DFT-HSE06 predicts that a B atom occupying a Bi lattice site in BiSbTe3 (P2/m, monoclinic) (an ordered alloy) has a nearest-neighbor B-Te distance (charge state 0) of 2.17 Å and an off-center displacement of B (charge state 0) of 1.24 Å.